Calculated properties

[r²SCAN+U] AcCrMoO6 in P312: N_V (300 K) = 6.4e+19 cm^-3, ΔE to next VB (same spin) = 0.26 eV, energy distance to the opposite-spin VBM = 1.37 eV
[r²SCAN+U] KMnHP3O10 in P-1: N_V (300 K) = 2.9e+20 cm^-3, ΔE to next VB (same spin) = 0.10 eV, energy distance to the opposite-spin VBM = 0.87 eV
[r2SCAN] Li4GdBiO6 in C2: N_V (300 K) = 2.2e+20 cm^-3, ΔE to next VB (same spin) = 0.08 eV, energy distance to the opposite-spin VBM = 0.16 eV
[r²SCAN+U] Ra2FeNpO6 in I4/mmm: N_V (300 K) = 2.2e+20 cm^-3, ΔE to next VB (same spin) = 1.47 eV, energy distance to the opposite-spin VBM = 0.82 eV
[r2SCAN] Eu6TeO12 in R-3: N_V (300 K) = 3.7e+20 cm^-3, ΔE to next VB (same spin) = 0.00 eV, energy distance to the opposite-spin VBM = 1.25 eV
[r²SCAN+U] LaCr2AmO6 in Pmc21: N_V (300 K) = 4.5e+20 cm^-3, ΔE to next VB (same spin) = 0.00 eV, energy distance to the opposite-spin VBM = 0.82 eV
[r²SCAN+U] SrFe2(P2O7)2 in P-1: N_V (300 K) = 3.2e+20 cm^-3, ΔE to next VB (same spin) = 0.13 eV, energy distance to the opposite-spin VBM = 0.08 eV
[r2SCAN] NaCuZr2F11 in P-1: N_V (300 K) = 1.7e+21 cm^-3, ΔE to next VB (same spin) = 0.78 eV, energy distance to the opposite-spin VBM = 0.82 eV
[r²SCAN+rVV10] NaLi2NpI6 in R3: N_V (300 K) = 2e+20 cm^-3, ΔE to next VB (same spin) = 0.06 eV, energy distance to the opposite-spin VBM = 1.16 eV
[r²SCAN+U] Cs2MnF6 in Fm-3m: N_V (300 K) = 5.2e+20 cm^-3, ΔE to next VB (same spin) = 0.00 eV, energy distance to the opposite-spin VBM = 0.42 eV
[r²SCAN+U] Fe23O25 in P-1: N_V (300 K) = 7.8e+20 cm^-3, ΔE to next VB (same spin) = 0.08 eV, energy distance to the opposite-spin VBM = 0.09 eV
[r2SCAN] Li3Ca2IrO6 in C2/m: N_V (300 K) = 8.6e+20 cm^-3, ΔE to next VB (same spin) = 1.40 eV, energy distance to the opposite-spin VBM = 0.30 eV